DFT results

Within DFT-PBEsol, ordered Y2Co2In0.5Ga0.5 (No. 83) is found to have an energy of mixing from Y2Co2In and Y2Co2Ga in the P4/mbm structure of -0.993 meV/atom, a Poisson's ratio (Hill average) of 0.315, a longitudinal speed of sound in a polycrystal of 4.568 km/s, a transverse speed of sound in a polycrystal of 2.375 km/s and an elastic Debye temperature of 299.7 K.